Compound, Symmetry, System, Functional, Remark, Result
"HCl* dissociation into Cl* and H* on F-precovered, Si-terminated tetragonal WSi2(112) (12.1 F/nm²)", -, 1.24 nm² cell, harmonic transition-state theory on rev-vdW-DF2, "this method missed its lab check on clean surfaces' barriers; the surface itself rearranges; the layer rearranges into a higher form than its reference, and a lower one may exist; the layer has a lower arrangement that the search missed; the search may have missed a lower arrangement of the layer; may include a further rebuilding of the surface; the saddle is mainly another motion than the bond's breaking", "log10 of the reverse rate coefficient in s⁻¹ per surface site at 300 °C, for unit coverages of the reacting species -2.2"
bimolecular gas-phase exchange HfH2(CH3O)2 + AlH3 → HfH3(CH3O) + AlH2(CH3O), -, -, PW6B95-D3(BJ)//ωB97X-D3(BJ), not checked against measurements; the saddle lies below the separated products, enthalpy of the singlet transition state relative to the separated reactants at 298 K -70.6 kJ mol⁻¹
displacement of 3 H2O from [Ce(C3H3O4)(OH)(H2O)6]²⁺(aq) by C3H2O4²⁻(aq) to form [Ce(C3H2O4)2(H2O)4](aq), -, "ligand, in any protonation state: malonate", ωB97M-V/SMD//B3LYP-D4 with 12 explicit outer waters, this method missed its lab check; the method's mean absolute error on like measurements is 2.5 log units, binding constant expressed as log10 K at 25 °C 10.0; ΔG°_rxn(25 °C) -57.3 kJ mol⁻¹
amorphous In-Zn oxide (In:Zn = 1:3), -, "O atom (bonded to 3 In at 2.03 to 2.10 Å), defect-free, quenched sample 7", LAK on r²SCAN geometries, such values missed their lab check; a learned potential made the glass, ¹⁷O quadrupolar coupling constant C_Q 3.55 MHz
cubic yttrium sesquioxide, "Ia-3, cubic", "Cu atom occupying an Y lattice site, on the Y site with 6 O neighbours at a mean 2.28 Å, net spin 1 μB at charge +1 and 2 μB at charge 0, in a metastable form at charge 0", r2SCAN, a lower electronic state was found; the host also self-traps holes; such energies were too low in their lab check, vertical hole photoionization energy of the defect in charge state +1 1.72 eV
beta-trisilicon tetranitride, "P6_3/m, hexagonal", "Re atom occupying a Si lattice site, charge +1, spin 1, about Cs symmetry, nucleus: Si with 4 N at 1.71 to 1.75 Å, 3.15 Å from the atom with the most spin", PBEsol on HSE06 geometries, -, spin density integrated over the atom's Voronoi cell 0.010 electrons
CoSi2, Fm-3m, "randomly placed Cu atoms on Co sites, 2.9 per 100 lattice sites, or 9% of the Co sites", LDA on PBEsol geometries, -, N(E_F) 0.28 states/(eV atom)
"P-InS/SnSe2 with GaSe-type InS above SnSe2, AbC BccB stacking", -, "sites lettered from the bottom, anions in capitals, strained to a common lattice", HSE06-D3(BJ) on r²SCAN+rVV10 geometries, "not checked against measurements; sensitive to the layer spacing, which this method didn't relax", energy relative to AbC AbbA stacking 4.66 meV per unit cell